Calculated properties

trigonal RbNiRuBr6 (space group P312)
functional: r2SCAN+U+rVV10
minimum ruthenium–bromine bond distance d_min: 2.51 Å
minimum nickel–bromine bond distance d_min: 2.55 Å
minimum rubidium–bromine bond distance d_min: 3.37 Å

trigonal Cs3Ta5O14 (space group P31m)
functional: r²SCAN
minimum tantalum–oxygen bond distance d_min: 1.75 Å
minimum cesium–oxygen bond distance d_min: 3.11 Å

AlNb4Te4Se4 (space group F-43m)
functional: r2SCAN+rVV10
minimum niobium–selenium bond distance d_min: 2.55 Å
minimum aluminum–tellurium bond distance d_min: 2.57 Å

monoclinic CsRbBeF4 (space group P21/m)
functional: r²SCAN
minimum beryllium–fluorine bond distance d_min: 1.54 Å
minimum rubidium–fluorine bond distance d_min: 2.79 Å
minimum cesium–fluorine bond distance d_min: 3.09 Å

monoclinic Ba3CaLa2Cu6O13 (space group Cm)
functional: r2SCAN+U
minimum copper–oxygen bond distance d_min: 1.81 Å
minimum calcium–oxygen bond distance d_min: 2.42 Å
minimum lanthanum–oxygen bond distance d_min: 2.42 Å
minimum barium–oxygen bond distance d_min: 2.77 Å

tetragonal Ti4BCl6 (space group P-421m)
functional: r2SCAN+U
minimum titanium–boron bond distance d_min: 2.23 Å
minimum titanium–chlorine bond distance d_min: 2.49 Å

cubic CaLaZnAl (space group F-43m)
functional: r²SCAN
minimum calcium–aluminum bond distance d_min: 3.25 Å
minimum calcium–zinc bond distance d_min: 3.25 Å
minimum lanthanum–zinc bond distance d_min: 3.25 Å

monoclinic Ni3IrZn (space group P21/c)
functional: r²SCAN
minimum nickel–iridium bond distance d_min: 2.49 Å
minimum nickel–zinc bond distance d_min: 2.51 Å

orthorhombic MoNiRh (space group Imm2)
functional: r²SCAN
minimum molybdenum–rhodium bond distance d_min: 2.60 Å
minimum molybdenum–nickel bond distance d_min: 2.63 Å

monoclinic Ni3InSn5 (space group C2/m)
functional: r²SCAN
minimum nickel–tin bond distance d_min: 2.47 Å
minimum nickel–indium bond distance d_min: 2.50 Å

monoclinic ZrSe2S (space group P21/m)
functional: r2SCAN+rVV10
minimum selenium–sulfur bond distance d_min: 2.22 Å
minimum zirconium–sulfur bond distance d_min: 2.61 Å
minimum zirconium–selenium bond distance d_min: 2.74 Å

rhombohedral Ag7Sb9O25 (space group R3m)
functional: r²SCAN
minimum antimony–oxygen bond distance d_min: 1.95 Å
minimum silver–oxygen bond distance d_min: 2.44 Å

Y3NiIn3Ge2 (space group P-62m)
functional: r²SCAN
minimum nickel–indium bond distance d_min: 2.73 Å
minimum indium–germanium bond distance d_min: 2.84 Å
minimum yttrium–nickel bond distance d_min: 2.93 Å

cubic CaYZnGa (space group F-43m)
functional: r²SCAN
minimum calcium–gallium bond distance d_min: 3.11 Å
minimum yttrium–zinc bond distance d_min: 3.11 Å

rhombohedral YNiCuAl (space group R3m)
functional: r²SCAN
minimum nickel–aluminum bond distance d_min: 2.44 Å
minimum copper–aluminum bond distance d_min: 2.49 Å
minimum yttrium–nickel bond distance d_min: 2.73 Å

Mg3NbPt4 (space group P4/mmm)
functional: r²SCAN
minimum magnesium–platinum bond distance d_min: 2.72 Å
minimum niobium–platinum bond distance d_min: 2.81 Å